We ran r²SCAN with semicore states on a Zn atom (bonded to 4 O at 1.86 to 2.38 Å) in low-density non-crystalline InGaZnO₄ (mass density 5.24 g/cm³) (defect-free, melt-quenched sample 3) (remark: such values missed their lab check; a learned potential made the glass) and found that its ⁶⁷Zn quadrupole coupling C_Q (eQV_zz/h) is 43.5 MHz.

When a Zn atom (bonded to 5 O; 3.22 Å from the defect) at interstitial H (charge -1; as H on metal; nearest metals In at 1.9 Å, In at 1.9 Å, Ga at 2.8 Å, Ga at 2.9 Å and In at 3.2 Å) in amorphous oxide with a metal composition of In:Ga:Zn = 4:2:3 is calculated with HSE06 on r²SCAN geometries (remark: such values missed their lab check; a learned potential made the glass; usually not the lowest form at this charge), the ⁶⁷Zn quadrupole coupling C_Q (eQV_zz/h) is 14.7 MHz.

When a Zn atom (bonded to 4 O; 2.58 Å from the defect) at interstitial H (charge -1; as H on metal; nearest metals Zn at 1.7 Å, Zn at 1.8 Å, Zn at 2.6 Å, Zn at 3.3 Å and Zn at 3.3 Å) in amorphous gallium zinc oxide with an atomic Ga:Zn ratio of 1:5 is calculated with HSE06 on r²SCAN geometries (remark: such values missed their lab check; a learned potential made the glass; usually not the lowest form at this charge), the ⁶⁷Zn quadrupole coupling C_Q (eQV_zz/h) is -17.8 MHz.

When a Zn atom (neighbours O at 2.04, 2.06, 2.17 and 2.21 Å; H at 1.65 Å; nearest metal Zn at 2.96 Å; 1.65 Å from the defect) at interstitial H (charge -1; as H on metal; nearest metals Zn at 1.7 Å, Zn at 1.8 Å, In at 2.8 Å, Zn at 2.9 Å and Zn at 3.1 Å) in amorphous indium zinc oxide with an atomic In:Zn ratio of 1:1 is calculated with LAK on r²SCAN geometries (remark: such values missed their lab check; a learned potential made the glass; usually not the lowest form at this charge), the ⁶⁷Zn quadrupole coupling C_Q (eQV_zz/h) is -14.8 MHz and the quadrupolar asymmetry parameter ηQ is 0.71.

When a Zn atom (bonded to 4 O at 1.92 to 1.99 Å) in amorphous In-Zn oxide (In:Zn = 1:3) (defect-free, quenched sample 3) is calculated with DFT-r2SCAN (remark: such values missed their lab check; a learned potential made the glass), the ⁶⁷Zn quadrupole coupling C_Q (eQV_zz/h) is -14.8 MHz and the quadrupolar asymmetry parameter ηQ is 0.79.

When a Zn atom (bonded to 5 O at 1.99 to 2.25 Å) in amorphous indium zinc oxide with an atomic In:Zn ratio of 5:1 (defect-free, melt-quenched sample 2) is calculated with LAK on r²SCAN geometries (remark: such values missed their lab check; a learned potential made the glass), the ⁶⁷Zn quadrupole coupling C_Q (eQV_zz/h) is 22.0 MHz.

We ran LAK on r²SCAN geometries on a Zn atom (with a share of the trapped electrons; neighbours O at 1.90, 2.03 and 2.14 Å; nearest metal In at 2.45 Å; 2.64 Å from the defect) at interstitial H (charge -1; as a hydroxyl; nearest metals Ga at 2.5 Å, Zn at 2.6 Å, Zn at 2.6 Å, In at 2.6 Å and Zn at 2.7 Å) in amorphous In-Ga-Zn oxide (In:Ga:Zn = 1:1:4) (remark: such values missed their lab check; a learned potential made the glass; it may ionize in a larger cell; metals trap two of the electrons, and in HSE06 such forms are almost never as stable as charge +1) and found that its ⁶⁷Zn quadrupole coupling C_Q (eQV_zz/h) is -31.2 MHz and its quadrupolar asymmetry parameter ηQ is 0.65.

When a Zn atom (bonded to 3 O; to 4 O without the defect; 1.83 Å from the defect) at an O vacancy (charge 0; the missing O was bonded to 1 In, 1 Ga and 2 Zn; nearest metals Ga at 1.7 Å, Zn at 1.8 Å, Zn at 1.9 Å, In at 2.6 Å and Ga at 3.3 Å) in amorphous oxide with a metal composition of In:Ga:Zn = 3:1:2 is calculated with LAK on r²SCAN geometries (remark: such values missed their lab check; a learned potential made the glass), the ⁶⁷Zn quadrupole coupling C_Q (eQV_zz/h) is -18.2 MHz.